Computed values

| Compound | Space group | System | Functional | Median phonon mean free path for heat conduction [nm] | Median v<sub>g</sub> (heat carriers) [km s⁻¹] | Thermal-conductivity-weighted median phonon lifetime [ps] |
|---|---|---|---|---|---|---|
| Gd<sub>4</sub>Hf<sub>3</sub>O<sub>12</sub> | P-1 | at a temperature of 600 K | r2SCAN | 33 | 2.8 | 8.6 |
| MgIrTaO<sub>6</sub> | P4<sub>2</sub>nm | at a temperature of 600 K | r2SCAN | 31 | 3.1 | 9.9 |
| HgAl<sub>2</sub>Se<sub>4</sub> | Fd-3m | at a temperature of 300 K | r2SCAN | 31 | 2.1 | 16 |
| RuB | P-6m2 | at 600 K | r2SCAN | 30 | 3.5 | 8.3 |
| CdBeS2 | I-42d | at 300 K | r2SCAN | 210 | 2.7 | 66 |
| ordered Mg<sub>0.5</sub>Hg<sub>0.25</sub>Cd<sub>0.25</sub>S | I-42m | at a temperature of 300 K | r2SCAN | 17 | 2.4 | 7.4 |
| CaTiN<sub>2</sub> | Pmmn | at a temperature of 600 K | r2SCAN | 2.8 | 3.8 | 0.84 |
| ScInO<sub>3</sub> | P6<sub>3</sub>/mmc | at a temperature of 300 K | r2SCAN | 22 | 3.4 | 5.7 |
| rubidium triiodide | Pnma | at a temperature of 300 K | r²SCAN+rVV10 | 5.3 | 0.97 | 4.8 |
| Zr<sub>2</sub>TiS<sub>6</sub> | C2/m | at a temperature of 300 K | r²SCAN+rVV10 | 58 | 3.3 | 18 |
| lithium vanadium pyrophosphate | P2<sub>1</sub> | at a temperature of 600 K | r²SCAN+U | 23 | 3.6 | 5.2 |
| ordered MgTe<sub>0.25</sub>Se<sub>0.5</sub>S<sub>0.25</sub> | P-4m2 | at a temperature of 300 K | r²SCAN+rVV10 | 54 | 2.1 | 30 |